Computed values

formula, theory, remark, ΔH_298K of reaction [kJ/mol]
gas-phase reaction Si2Cl6 → 2 SiCl3, optB88-vdW//PBE0-D3(BJ), not checked against measurements, 287.1
gas-phase reaction Al(CH3)2Br → Al(CH3)Br + CH3, r2SCAN-D4//PBE0-D3(BJ), not checked against measurements, 317.3